| Compound | Space group | Theory | Magnetic moment per atom [μB per atom] |
|---|---|---|---|
| LiYSn | P63mc | r²SCAN | 0.00 |